Calculated properties

When monoclinic NbP₂ (niobium diphosphide) [#12] is calculated with HSE, the atomic volume is 16 Å³/atom.
We ran Stillinger-Weber (force field) on trigonal Cd₅HgZn₂Te₈ (cadmium mercury zinc telluride) [#156] and found that its bulk modulus is 46 GPa.